WNbSe₂Te₂ [P6̄m2], antimony at the tellurium position, 12.5% Sb by vdW-DF -> near-Fermi-level density of states (DOS, window half-width ≈ 0.4 eV) 0.414 states/eV per atom
cesium hexafluorobismuthate(112̄0) [R3̄], 8.2 Å film by GGA-PBE -> VBM depth below vacuum 9.60 eV